Computed values

C54 NbSi2, interstitial oxygen by r²SCAN → binding energy of a single interstitial O atom 0.39 eV, partial atomic volume of a single added O atom 7.1 Å3, O-induced change in net cell magnetic moment (one atom added) 0.00 Bohr magnetons
V2W3O12 (Cmm2) by r²SCAN → ρ 7.28 g/cm³, E_hull (compound itself excluded from the hull) 87 meV/atom, cohesive energy of the solid 6.31 eV/atom, total density of states (TDOS) at EF 0.19 per eV per atom
perovskite YGaO3 (Pnma) by r2SCAN, averaged at 300 K, over all directions → direction-averaged hole mass 3.77 mₑ
La3Ir2Zn (Pnma) by r²SCAN → elastic shear modulus 12 GPa, modulus of elasticity 34 GPa
ZrTaCo4 (F-43m), (210) surface by r²SCAN → surface energy σ 2.55 J/m^2
RbSc3Te5 (C2/m) by r2SCAN+rVV10 → ρ 4.92 g/cm³, E_hull (compound itself excluded from the hull) -4 meV/atom, cohesive energy of the solid 4.36 eV/atom
ZnTi3N2(10-10) surface (P6_3/mmc) by r²SCAN → OH adsorption energy (r2SCAN) -2.41 eV, r²SCAN ΔE_ads(Cl) -2.83 eV, atomic chlorine adsorption energy minus OH adsorption energy from the r²SCAN meta-GGA -0.42 eV
Rh2TiTe6 (P-3m1) by r2SCAN+D4 → volume per atom 25.4 Å^3/atom
CdZnS2 (Pmc21) by r2SCAN+rVV10 → net spin moment 0.00 μB per atom
MoCrAl3Si (P4mm) by r²SCAN → maximum local magnetic moment 3.12 Bohr magnetons, μ0M 0.00 T, spin polarization ratio at the Fermi energy (absolute value) 0.00 %, FM stabilisation energy against the most favourable competing order -24 meV per magnetic atom
Mg2SbI (I-42d) by HSE06 → computed direct gap Eg^dir 2.44 eV
V6MoS14 (P63/m), (0001) surface by r2SCAN+D4 → work function Φ 6.11 eV
Co3AlSi3 (Ia-3d) by r²SCAN → formation enthalpy -0.43 eV/atom
Dy5Mo(BO3)6(11-1) surface (P-1), on: cation by r²SCAN → adsorption energy E_ads of H2O on a surface metal or metalloid cation -1.38 eV, adsorption energy E_ads of NH3 on a surface metal or metalloid cation -1.59 eV, cation-site adsorption energy of H2O relative to that of NH3 0.21 eV
SrSiO3 (P-1) by HSE06 → computed band gap 6.19 eV
Ti2FeNi13Zn8Ga2Al4 (Amm2) by r²SCAN → formation enthalpy -0.40 eV/atom
Pb3Pt2Sn5O20(010) surface (Cmmm) by r²SCAN → VBM depth below vacuum 7.02 eV
Fe35Ga2Al7Si26 (R-3) by r²SCAN → volume per atom 10.4 Å^3/atom
corundum-type V2O3 by r2SCAN+rVV10 → elastic shear modulus 92 GPa, modulus of elasticity 242 GPa [observed: shear modulus 81.2 GPa (α-Al2O3 type (trigonal), single crystal, 298 K, Hill average, ultrasonic pulse)]
LiSr2IrO6 (I4/m) by r²SCAN → ρ 6.47 g/cm³, E_hull (compound itself excluded from the hull) -21 meV/atom, cohesive energy of the solid 4.95 eV/atom
Hf3GeO8 (I-42m), (111) surface by r²SCAN → surface energy σ 1.58 J/m^2
KCu6O8 (P4_2/nmc) by r²SCAN → ρ 3.37 g/cm³, E_hull (compound itself excluded from the hull) 124 meV/atom, cohesive energy of the solid 3.83 eV/atom, total density of states (TDOS) at EF 0.23 per eV per atom
TaWCN (Pmm2), interstitial hydrogen by r²SCAN → binding energy of a single interstitial H atom -0.77 eV, partial atomic volume of a single added H atom 2.2 Å3, H-induced change in net cell magnetic moment (one atom added) 0.00 Bohr magnetons
NdTa3O9 (P2_1/m) by HSE06 (remark: 4f levels left out) → computed direct gap Eg^dir 4.99 eV, computed fundamental gap including spin–orbit effects 4.74 eV
LaAuO (P4/nmm) by r²SCAN → formation enthalpy -2.40 eV/atom
NaLiAl2TiSi3O12 (P2_1) by r²SCAN → net spin moment 0.00 μB per atom
Sr8Mn2FeN8 (C2/m) by r²SCAN (remark: the magnetic order is undecided) → maximum local magnetic moment 2.49 Bohr magnetons, μ0M 0.00 T, spin polarization ratio at the Fermi energy (absolute value) 100 %, FM stabilisation energy against the most favourable competing order -5 meV per magnetic atom
K4SeS (P4/mmm) by HSE06 → formation enthalpy -1.17 eV/atom
Li4Mg2SiSe2 (P-3m1) by r²SCAN → B0 42 GPa
TlTa6Se8 (P-6), neutral Tl vacancy, Tl-rich by r²SCAN → formation enthalpy -0.12 eV
InAs3O9 (P2_1/c) by r²SCAN → ρ 3.76 g/cm³, E_hull (compound itself excluded from the hull) 26 meV/atom, cohesive energy of the solid 4.18 eV/atom
TiWC2 (P63/mmc), (10-10) surface by r²SCAN → work function Φ 4.16 eV